Simulation summary

W at the Σ17 (410)[001] symmetric tilt grain boundary in fcc Cu, one solute atom per 0.79 nm² / r2SCAN (remark: not checked against measurements) / free-surface segregation energy from a substitutional site in bulk Cu (negative if bound) (solute at its most stable site on either fracture surface) -0.41 eV
zinc at the coincidence-lattice interface between Cu(111) and the N-terminated (000-1) face of wurtzite-structure AlN, A = 0.72 nm² per solute, coincidence lattice of 13:9 surface meshes, azimuthal rotation 13.9°, AlN strained by -2.2% and -2.2% / r2SCAN (remark: not checked against measurements; an idealized interface, with no sites tried inside the AlN; the cell's two interfaces act on each other across the thin layer; the conductor would break within itself first; the fracture surfaces are metastable; includes a transfer of charge that parted faces wouldn't have) / free-surface segregation energy from a substitutional site in bulk Cu (negative if bound) (solute on the AlN fracture surface) -1.96 eV